DFT results

At the r2SCAN on r2SCAN+rVV10 geometries level, a surface Si atom (bonded to H, 3 Co and 2 Si, and to Al of the adsorbate; level with the adsorbate-free surface's top heavy atom) beside reacted AlH3(NMe3) (split into C3H11AlN (on Co and Si) and H (on Co)) on bare CoSi2(111) slab whose topmost trilayer is Si–Co–Si (coverage 0.91 per nm²) (remark: other products may be lower) shows a ground-state Bader charge of Si of 0.80 e and a final-state partial charge on Si from Bader analysis, including the charge of the core hole of -0.23 e.
At the r2SCAN on r2SCAN+rVV10 geometries level, a surface Si atom (bonded to 4 N, and to O of the adsorbate; 1.7 Å below the adsorbate-free surface's top heavy atom) beside intact adsorbed butanal on amorphous Si3N4 bearing 4.3 NH2 groups and 4.3 NH groups per square nanometer (coverage 0.86 per nm²) (remark: one small patch, and a learned potential made the glass; the surface is metastable, as it has a lower form; at best metastable, as a reacted form is lower) shows a ground-state Bader charge of Si of 3.08 e and a final-state partial charge on Si from Bader analysis, including the charge of the core hole of 2.93 e.
According to r2SCAN meta-GGA, Si interstitial in a-W36Si14N50 (relaxed from the largest voids, mean over sites) (remark: a learned potential made the glass) has a net Bader charge on Si in the relaxed resting position of 1.75 e, a Bader volume of Si at rest of 9.2 Å³, a local moment on the Si atom at its resting site of 0.0 μ_B and a first-neighbour distance of the Si atom at its local energy minimum of 1.77 Å.
At the r2SCAN meta-GGA level, a C substitutional on Si complexed with a Zr substitutional on Si in α-quartz SiO2 (space group #154) (charge 0) shows a Bader partial charge q on one silicon atom lying 3.2 Å from the defect center of 3.23 e, a Bader partial charge q on one silicon atom lying 3.5 Å from the defect center of 3.22 e, a Si Bader charge averaged over 2 atoms located 3.8 Å from the center of the defect of 3.23 e, a Bader partial charge q on one oxygen atom lying 4.1 Å from the defect center of -1.61 e, a Bader partial charge q on one silicon atom lying 4.1 Å from the defect center of 3.22 e and a Bader partial charge q on one silicon atom lying 4.7 Å from the defect center of 3.22 e.
At the r2SCAN on r2SCAN+rVV10 geometries level, a Si atom (bonded to 3 H and Cl, and to 2 Cu of the surface) of intact adsorbed SiH3Cl on clean (111) surface of copper (coverage 1.14 per nm²) (remark: at best metastable, as a reacted form is lower) shows a ground-state Bader charge of Si of 2.13 e, a final-state partial charge on Si from Bader analysis, including the charge of the core hole of 1.01 e and an extra electrons in the adsorbate's Bader volumes with the core hole relative to the ground state (overestimate of charge transfer) of 1.05.
According to r2SCAN on r2SCAN+rVV10 geometries, a Si atom (in Br2Si; bonded to 2 Br, and to 2 Ir of the surface) of reacted SiBr4 (split into Br2Si (on Ir) and 2 × Br (on Ir)) on bare Ir(111) (coverage 0.98 per nm²) (remark: other products may be lower) has a ground-state Bader charge of Si of 1.94 e, a final-state partial charge on Si from Bader analysis, including the charge of the core hole of 0.66 e and an extra electrons in the adsorbate's Bader volumes with the core hole relative to the ground state (overestimate of charge transfer) of 1.72.
At the r2SCAN meta-GGA level, Al on Si's site in HfSiO4 (space group I41/amd) (charge -1, atom: Si with 4 O at 1.62 to 1.63 Å, 3.6 Å from the defect) shows a ground-state Bader charge of Si of 3.19 e and a Δq_Bader(Si) relative to the pristine bulk of 0.00 e.
According to r2SCAN on r2SCAN+rVV10 geometries, a Si atom (bonded to N and 3 C) of intact adsorbed SiMe3(NMe2) on amorphous Al2O3 with a surface fluorine density of 7.2 nm⁻² (coverage 0.90 per nm²) (remark: one small patch, and a learned potential made the glass; the surface is metastable, as it has a lower form; a bond of the surface opens) has a ground-state Bader charge of Si of 2.83 e, a final-state partial charge on Si from Bader analysis, including the charge of the core hole of 1.97 e and an extra electrons in the adsorbate's Bader volumes with the core hole relative to the ground state (overestimate of charge transfer) of 0.08.
At the r2SCAN on r2SCAN+rVV10 geometries level, a Si atom (in Cl3Si; bonded to 3 Cl, and to F of the surface) of reacted SiCl4 (split into Cl3Si (on F) and Cl (on Al)) on AlN(0001) with 3/4 ML of F (1 ML = one per top-layer Al atom) (coverage 1.00 per nm²) (remark: the slab has an unscreened polarization field; other products may be lower) shows a ground-state Bader charge of Si of 2.99 e, a final-state partial charge on Si from Bader analysis, including the charge of the core hole of 2.60 e and an extra electrons in the adsorbate's Bader volumes with the core hole relative to the ground state (overestimate of charge transfer) of 0.21.
According to r2SCAN on r2SCAN+rVV10 geometries, a surface Si atom (bonded to H and 2 Ge, and to O of the adsorbate; 0.6 Å above the adsorbate-free surface's top heavy atom) beside reacted O2 (inserted into a surface Si-Si bond) on Si0.5Ge0.5(100)-(2×1), with one H on each dimer atom (coverage 0.82 per nm²) (remark: one random arrangement of the alloy; other products may be lower) has a ground-state Bader charge of Si of 1.64 e and a final-state partial charge on Si from Bader analysis, including the charge of the core hole of 0.92 e.
At the r2SCAN on r2SCAN+rVV10 geometries level, a surface Si atom (bonded to H and 2 Si, and to C of the adsorbate; 1.6 Å below the adsorbate-free surface's top heavy atom) beside reacted acetic acid (inserted into a surface Si-Si bond) on Si(100)-2×1 surface saturated with H–Si–Si–NH2 dimers, all oriented the same way within a row (coverage 0.85 per nm²) (remark: other products may be lower) shows a ground-state Bader charge of Si of 1.18 e and a final-state partial charge on Si from Bader analysis, including the charge of the core hole of -0.04 e.
At the r2SCAN on r2SCAN+rVV10 geometries level, a Si atom (in C3H9Si; bonded to 3 C, and to S of the surface) of the adsorbed product of the step S-H* + SiMe3(NMe2) → S-SiMe3* + HNMe2 on zinc-blende ZnS(110), with one H2S for each top Zn, a third of them split into SH and H (coverage 0.82 per nm²) (remark: the surface is metastable, as it has a lower form; the product may have lower forms) shows a ground-state Bader charge of Si of 2.73 e, a final-state partial charge on Si from Bader analysis, including the charge of the core hole of 1.65 e and an extra electrons in the adsorbate's Bader volumes with the core hole relative to the ground state (overestimate of charge transfer) of 0.58.
According to r2SCAN on r2SCAN+rVV10 geometries, a Si atom (bonded to 3 C and Cl) of intact adsorbed SiMe3Cl on bare NiSi(010), in the setting Pnma, whose b is the shortest axis (coverage 0.89 per nm²) (remark: the thin slab distorts; the surface is metastable, as it has a lower form; at best metastable, as a reacted form is lower) has a ground-state Bader charge of Si of 2.79 e.
According to r2SCAN on r2SCAN+rVV10 geometries, a Si atom (bonded to H and 3 N) of intact adsorbed SiH(NMe2)3 on bare NiAl(110) (coverage 1.08 per nm²) (remark: at best metastable, as a reacted form is lower; the hole is probably overscreened in this small cell) has a final-state partial charge on Si from Bader analysis, including the charge of the core hole of 2.52 e and an extra electrons in the adsorbate's Bader volumes with the core hole relative to the ground state (overestimate of charge transfer) of 0.47.
According to r2SCAN on r2SCAN+rVV10 geometries, a Si atom (bonded to C and 3 Cl, and to O of the surface) of intact adsorbed Si(nPr)Cl3 on hydroxylated (-111) surface of monoclinic HfO2 with 2.3 terminal and 2.3 bridging OH groups per nm² (coverage 0.76 per nm²) (remark: at best metastable, as a reacted form is lower) has a ground-state Bader charge of Si of 2.85 e, a final-state partial charge on Si from Bader analysis, including the charge of the core hole of 2.10 e and an extra electrons in the adsorbate's Bader volumes with the core hole relative to the ground state (overestimate of charge transfer) of 0.27.
At the r2SCAN on r2SCAN+rVV10 geometries level, a surface Si atom (bonded to 2 Si and 4 Ti, and to Si of the adsorbate; 0.1 Å below the adsorbate-free surface's top heavy atom) beside reacted trisilylamine (split into H8NSi3 (on Si and Ti) and H (on Si and Ti)) on bare C54-TiSi2(001) (coverage 0.64 per nm²) (remark: the thin slab distorts; the surface is metastable, as it has a lower form; other products may be lower) shows a ground-state Bader charge of Si of -0.47 e and a final-state partial charge on Si from Bader analysis, including the charge of the core hole of -1.43 e.